Crystal & Symmetry & Case & Method & Density of states within about 0.2 eV of the Fermi level [states/eV per atom] \\
\hline
zirconium monosulfide & P$\bar{6}$2m, No. 189 & - & MS0 & 0.268 \\
Ag3Cd & Pm-3m & on the lattice of Ag3In & WC & 0.279 \\
Sr$_2$Au$_3$Ag$_4$ & Fmmm, No. 69 & - & HSE06 & 0.298 \\
Rb$_2$KAs & P6$_3$/mmc, No. 194 & (0001) plane strained biaxially by +0.5% & WC & 0.641 \\